LDA gives tetragonal GaSiZr4 [No. 97] (3 GPa) a N(E) within ~0.2 eV of E_F of 0.764 states/eV per atom. LDA predicts that tetragonal Al2CuRu [No. 123] has a N(E) within ~0.2 eV of E_F of 0.297 states/eV per atom and a ⟨v_F⟩ of 6.556 10⁵ m/s.